compound	space group	method	result
ordered Cd<sub>0.2</sub>Zn<sub>0.8</sub>Te	I-4	the study of doping limits (r2SCAN+rVV10, against HSE06's band edges)	p-type doping limit above the valence-band top -0.53 eV; n-type doping limit below the conduction-band bottom 0.34 eV; lower doping limit -0.53 eV
CdMg<sub>2</sub>S<sub>3</sub>	Cmc2<sub>1</sub>	the study of doping limits (r2SCAN, against HSE06's band edges)	p-type doping limit above the valence-band top 0.32 eV; n-type doping limit below the conduction-band bottom -0.167 eV
BeO<sub>2</sub>Zn	Pna2<sub>1</sub>	the study of doping limits (r2SCAN, against HSE06's band edges)	p-type doping limit above the valence-band top 0.59 eV
chalcopyrite zinc silicon phosphide	-	the study of doping limits (r2SCAN, against HSE06's band edges)	p-type doping limit above the valence-band top -0.06 eV; n-type doping limit below the conduction-band bottom -0.053 eV
AlSiTe3	P-31m	the study of doping limits (r2SCAN+rVV10, against HSE06's band edges)	p-type doping limit above the valence-band top 0.05 eV; n-type doping limit below the conduction-band bottom 0.019 eV
CuInMg<sub>2</sub>Se<sub>4</sub>	I-42m	the study of doping limits (r2SCAN+rVV10, against HSE06's band edges)	p-type doping limit above the valence-band top 0.68 eV; n-type doping limit below the conduction-band bottom 0.281 eV
BiGeO<sub>5</sub>Y	Pbca	the study of doping limits (r2SCAN, against HSE06's band edges)	p-type doping limit above the valence-band top 1.06 eV
MgB12C2	Imma	the study of doping limits (r2SCAN, against HSE06's band edges)	p-type doping limit above the valence-band top -0.01 eV; n-type doping limit below the conduction-band bottom 0.59 eV